Task: estimate the r2SCAN meta-GGA result for an In atom (bonded to 6 O; 3.83 Å from the defect) at interstitial H (charge +1; as a hydroxyl; nearest metals Ga at 2.5 Å, Ga at 2.6 Å, Zn at 2.6 Å, In at 2.7 Å and Ga at 2.9 Å) in low-density amorphous structure of InGaZnO4 at 5.24 grams per cubic centimetre (remark: such values missed their lab check, which had only other elements; a learned potential made the glass).
Answer: C_Q(¹¹⁵In) 246 MHz and quadrupolar asymmetry parameter ηQ 0.38